DFT results

Task: estimate the ωB97X-D3(BJ) result for the saddle point for the gas-phase Ti(CH3O)2I2 + CH3OH → Ti(CH3O)3I + HI protonolysis reaction (singlet path).
Answer: incipient H–I bond distance 1.80 angstrom and Mayer's bond order for the nascent hydrogen-iodine bond 0.69